Computed values

| compound | case | functional | remark | formation energy of the initial state from the neutral dangling bond and gas-phase HCl [eV] |
|---|---|---|---|---|
| a Ge dangling bond (backed by three Ge) near the interface of SiO2 on Ge(001) | 0.7 Å into the Ge from interface 1, total charge 0, reaction: Ge• + HCl → Ge-Cl + H | r2SCAN | one path at one site in one model; the released atom ends up bonded, not free; an end point may not be fully relaxed; the reactants have a lower arrangement; not checked against measurements | 0.62 |
| Ge dangling bond back-bonded to three Ge atoms near the GeO2/Ge(001) interface | 1.5 Å into the Ge from interface 2, total charge 0, reaction: Ge• + HCl → Ge-Cl + H | HSE06 | one path at one site in one model; the released atom ends up bonded, not free; an end point may not be fully relaxed; the path dips below its start; the reactants have a lower arrangement; not checked against measurements | 1.41 |
| In dangling bond (back-bonded to two P and one O) near the Al2O3/In-terminated InP(001) interface | 0.5 Å into the InP from interface 1, the upper cation-terminated (001) face of InP against Al2O3, total charge 0, reaction: In• + HCl → In-Cl + H | RPBE | one path at one site in one model; the released atom ends up bonded, not free; not checked against measurements | 0.66 |
| Si dangling bond back-bonded to three C atoms near the Al2O3/4H-SiC(0001) interface | 0.8 Å into the 4H-SiC from interface 1, the Si face, (0001), of 4H-SiC against Al2O3, total charge 0, reaction: Si• + HCl → Si-Cl + H | HISS | one path at one site in one model; the start was held apart, and is no minimum; not checked against measurements | 1.10 |
| threefold-coordinated Si atom bonded to two Si and one O, close to the HfSiO4/Si(001) interface | 0.6 Å into the Si from interface 2, the lower (001) face of Si against HfSiO4, total charge 0, reaction: Si• + HCl → Si-Cl + H | r2SCAN+rVV10 | one path at one site in one model; the released atom ends up bonded, not free; an end point may not be fully relaxed; not checked against measurements | 0.29 |